DFT results

Within CHGNet 0.3.0 (machine-learned potential), wurtzite CdTe (+1% strain along [0001], no Poisson relaxation) is found to have a lowest optical phonon at the zone centre (negative if imaginary) of 18.05 cm⁻¹.

Within DFT-LDA, CsRbSn$_{2}$O$_{3}$ in No. 166 (biaxially strained by -2.4% in the (10$\bar{1}$0) plane, cell otherwise fixed) is found to have a lowest optical phonon at the zone centre (negative if imaginary) of 35.57 cm⁻¹.

NbVO5 in Pmn21 (+2.4% biaxial strain in the (001) plane) was studied in r2SCAN meta-GGA, where its lowest optical phonon at the zone centre (negative if imaginary) equals -77.59 cm⁻¹, its mean electronic relative permittivity equals 4.845 and its long-wavelength refractive index (mean over directions) equals 2.201.

V$_{3}$ZnCu in No. 107 was studied in DFT (PBEsol), where its lowest optical phonon at the zone centre (negative if imaginary) equals 137.1 cm⁻¹, its resistivity from phonons at 300 K (in the basal plane) equals 46.16 μΩ cm, its resistivity from phonons at 300 K (along c) equals 50.11 μΩ cm, its electron-phonon coupling constant λ equals 0.569 and its electrons' mean free path at 300 K equals 2.724 nm.

Ta$_{8}$Ge$_{3}$C in No. 89 was studied in HSE06 hybrid DFT, where its lowest optical phonon at the zone centre (negative if imaginary) equals 59.82 cm⁻¹.

Within DFT (PBEsol), PdIn2 in R-3m (on the lattice of AgIn2) is found to have a lowest optical phonon at the zone centre (negative if imaginary) of 48.28 cm⁻¹.

W$_{2}$CuPt in No. 47 was studied in MACE-MPA-0 (machine-learned potential), where its lowest optical phonon at the zone centre (negative if imaginary) equals 56.54 cm⁻¹.

La$_{2}$Co$_{4}$Sb$_{3}$As in No. 38 was studied in r2SCAN meta-GGA, where its lowest optical phonon at the zone centre (negative if imaginary) equals 69.25 cm⁻¹.